Compound	System	Theory	Remark	net GPC (Co, 200 °C) [atoms/nm²]	net GPC (Si, 200 °C) [atoms/nm²]
thermal ALD cycle Co(CO)3(NO) → purge → SiH2Cl2 → purge for CoSi2 on the Si-terminated (111) surface of CoSi2	doses: 10 Pa for 2 s then 100 Pa for 10 s, with 5 s purges	a mean-field microkinetic model on r2SCAN+rVV10//rev-vdW-DF2 (worse than guessing on published processes)	this model missed its lab check; the model has no sink for the precursor's carbon, so any that stays limits growth; some by-products' volatility is assumed; saturation is unsure, as dense layers rebuild the surface; no growth of CoSi2, with solid Si3N4 favoured; that may be false, as this functional puts deposition too far uphill; not yet steady	0.00	0.00